First-principles data

crystal; functional; remark; minimum activation energy for surface diffusion by hopping [eV]
copper adatom on tantalum (110); RPBE; the same calculation in r2SCAN+rVV10 missed its lab check on barriers; 0.285
antimony adatom on molybdenum (110); r2SCAN+rVV10; this method missed its lab check on barriers; 0.617